{"compound": "Si vacancy near the pseudomorphic Si0.75Ge0.25/Si(001) interface", "system": "Si0.75Ge0.25 side of interface 1, depth 2.1 Å, 4 Si first neighbours", "method": "DFT-r2SCAN", "remark": "one site in one model; the same calculation in HSE06 missed its lab check", "transition level above valence band of Si0.75Ge0.25 (-1/-2) [eV]": 0.40}
{"compound": "interstitial H near the interface of SiO2 on Si0.75Ge0.25(001) strained to Si", "system": "d = 2.0 Å from interface 2 into a-SiO2, bonding: 1 O (q = +1), 1 H (q = -1)", "method": "HISS", "remark": "one site in one model; the defect moves or rebonds away from this site; its depth differs with its charge; the same calculation in HSE06 missed its lab check", "transition level above valence band of Si0.75Ge0.25 (+1/-1) [eV]": 0.85}